First-principles data

According to r2SCAN on HSE06 geometries, a Ru interstitial defect in 4H-SiC (4H polytype, charge +1, spin 1/2, about Cs symmetry, nucleus: C with 4 Si at 1.84 to 2.02 Å and 1 Ru at 2.21 Å, 2.21 Å from the atom with the most spin) has a Voronoi spin population of the atom of 0.031 electrons.

According to PBEsol on HSE06 geometries, a Be-on-Hf substitution in monoclinic HfO₂ (charge -1, spin 1/2, about C1 symmetry, nucleus: Hf with 7 O at 2.03 to 2.20 Å, 2.19 Å from the atom with the most spin) (remark: this charge is never the stable one) has a Voronoi spin population of the atom of -0.009 electrons.

According to PBEsol on HSE06 geometries, a complex of a F-on-O substitution and a C-on-O substitution in HfZrO₄ (Pc) (polar orthorhombic phase, Hf and Zr in alternate (001) planes, charge 0, spin 1/2, on the O site with 1 Hf and 2 Zr at a mean 2.11 Å and the O site with 2 Hf and 2 Zr at a mean 2.19 Å, about C1 symmetry, nucleus: F with 2 Zr at 2.20 to 2.28 Å, 1 Hf at 2.26 Å and 1 O at 2.44 Å, part of the defect, 2.82 Å from the atom with the most spin) (remark: this charge is never the stable one) has a Voronoi spin population of the atom of 0.001 electrons.

At the HSE06 hybrid DFT level, a complex of the Ga vacancy and a Te-on-As substitution in zinc-blende GaAs (charge -1, spin 1/2, about Cs symmetry, nucleus: Ga with 4 As at 2.44 to 2.49 Å, 5.95 Å from the atom with the most spin, mean of 2 alike) (remark: sensitive to the k-mesh) shows a Voronoi spin population of the atom of 0.017 electrons, a s-projected spin magnetization within the atom's PAW sphere of 0.002 electrons, a Np↑ − Np↓ in the atom's PAW sphere of 0.013 electrons and a d-projected spin magnetization within the atom's PAW sphere of 0.002 electrons.

At the HSE06 hybrid DFT level, a Pd-on-Ga substitution in 3C-GaP (charge 0, spin 3/2, about Td symmetry, nucleus: Ga with 4 P at 2.36 to 2.37 Å, 3.84 Å from the atom with the most spin, mean of 12 alike) (remark: the ground state is unsure) shows a Voronoi spin population of the atom of 0.019 electrons, a Np↑ − Np↓ in the atom's PAW sphere of 0.007 electrons and a d-projected spin magnetization within the atom's PAW sphere of 0.009 electrons.

According to DD-PBE0 on HSE06 geometries, Ta on Al's site in wurtzite AlN (P63mc) (charge +1, spin 1/2, about Cs symmetry, nucleus: Al with 4 N at 1.86 to 1.90 Å, 3.2 Å from the atom with the most spin, mean of 2 alike) has a Voronoi spin population of the atom of 0.008 electrons.

According to DD-PBE0 on HSE06 geometries, a complex of a Ti-on-Hf substitution and an Al-on-Si substitution in zircon-type HfSiO₄ (charge 0, spin 1/2, about Cs symmetry, nucleus: Al with 4 O at 1.70 to 1.83 Å, part of the defect, 1.83 Å from the atom with the most spin) has a Voronoi spin population of the atom of -0.004 electrons.

According to r2SCAN on HSE06 geometries, Si on La's site next to Y on La's site in hexagonal La2O3 (P-3m1) (charge 0, spin 1/2, about Cs symmetry, nucleus: La with 7 O at 2.37 to 2.75 Å, 7.0 Å from the atom with the most spin) (remark: this charge is never the stable one) has a Voronoi spin population of the atom of 0.004 electrons.

According to PBEsol on HSE06 geometries, Au on Si's site next to interstitial vanadium (V, which isn't a vacancy) in diamond cubic Si (Fd-3m) (charge +1, spin 1/2, about C2v symmetry, nucleus: Si with 4 Si at 2.36 to 2.37 Å, 4.73 Å from the atom with the most spin, mean of 2 alike) (remark: the ground state is unsure; may be spin-contaminated) has a Voronoi spin population of the atom of -0.021 electrons.

At the r2SCAN on HSE06 geometries level, C on O's site next to C on O's site in monoclinic ZrO2 (P21/c) (charge +1, spin 1/2, on the O site with 3 Zr at a mean 2.09 Å and the O site with 3 Zr at a mean 2.09 Å, about C1 symmetry, nucleus: C with 1 C at 1.29 Å and 3 Zr at 2.24 to 2.69 Å, part of the defect, 1.29 Å from the atom with the most spin) shows a Voronoi spin population of the atom of 0.233 electrons.

At the PBEsol on HSE06 geometries level, Mg on Si's site next to P on Si's site in beta-Si3N4 (P63/m) (charge 0, spin 1/2, about C1 symmetry, nucleus: Si with 4 N at 1.73 to 1.74 Å, 3.31 Å from the atom with the most spin) shows a Voronoi spin population of the atom of 0.001 electrons.